DFT results

compound	space group	theory	remark	ΔH_mix relative to Pb₃ZrTi₂O₉ (Pm) and Pb₃ZrHf₂O₉ (Pm) [meV/atom]
monoclinic HfO₉Pb₃TiZr	Pm, No. 6	HSE06	doubtful: it includes the strain energy of another functional's geometry	3.071